Calculated properties

rev-vdW-DF2 run on ligand-dissociation step Rh(cyclo[CH2CH2CHCHCH2CHCHCH])* ⟶ Rh* + cyclo[CH2CH2CHCHCH2CHCHCH]* at the Rh(111) surface (remark: a much lower path may exist; DFT didn't follow the whole path) finished: Rh-C distance in the transition state (breaking bond) = 2.02 Å, magnitude of the transition state's imaginary frequency (rigid slab) = 114 cm-1, net Bader charge on the adsorbate in the transition state = -0.10 e, zero-point correction to the forward barrier = -0.18 eV